The O(N)–Si(B) pair in c-BN (charge +1, spin 1/2, about Cs symmetry, nucleus: B with 4 N at 1.55 to 1.57 Å, 2.39 Å from the atom with the most spin, mean of 2 alike) was studied in HSE06 (remark: this charge is never the stable one; the sign means little, as η is near 1), where its nuclear quadrupole coupling constant of ¹¹B equals -0.21 MHz and its quadrupole asymmetry parameter equals 0.92.